[transition-state theory on RPBE with r2SCAN+rVV10's prefactor] lone Au atom adsorbed on Al(111) with both in-plane lattice constants expanded by 1.5% (remark: not checked against measurements; only a scale, as the barrier is under 3 kT): rate per path of hopping in the easiest direction (250 °C) = 1.1e+11 s⁻¹, rate per path of hopping in the easiest direction (400 °C) = 1.9e+11 s⁻¹
[transition-state theory on RPBE with r2SCAN+rVV10's prefactor] individual tungsten atom adsorbed on the (111) surface of copper under an equibiaxial compressive strain of 3% (remark: not checked against measurements; only a scale, as the barrier is under 3 kT): rate per path of hopping in the easiest direction (25 °C) = 3.9e+11 s⁻¹, rate per path of hopping in the easiest direction (100 °C) = 4.8e+11 s⁻¹, rate per path of hopping in the easiest direction (250 °C) = 6.1e+11 s⁻¹, rate per path of hopping in the easiest direction (400 °C) = 7.1e+11 s⁻¹